DFT results

Crystal & System & Functional & Remark & Result \\
\hline
Ru at the Σ3 (111)[1-10] symmetric tilt grain boundary in bcc Mo & substituting for Mo 1.9 Å from the boundary plane, one solute atom per 0.69 nm² & r²SCAN & this method missed its lab check & impurity segregation energy with respect to the substitutional position in bulk Mo (negative = attractive) -0.46 eV \\
a-In–Ga–Zn–O with cation ratio In:Ga:Zn = 3:2:1 & Ga atom (bonded to 4 O; 3.46 Å from the defect) at an O vacancy holding two H (charge 0; as two H on metals; the missing O was bonded to 3 In and 1 Ga; nearest metals In at 2.1 Å, Ga at 2.2 Å, In at 2.4 Å, In at 2.4 Å and Ga at 3.7 Å) & r²SCAN & not checked against measurements; a learned potential made the glass; with the core hole its sign may differ & initial-state contribution to the Ga 1s binding energy shift from the average over Ga atoms in the defect-free film -0.61 eV; initial-state chemical shift of the Ga 1s XPS binding energy from the same atom's defect-free value -0.08 eV \\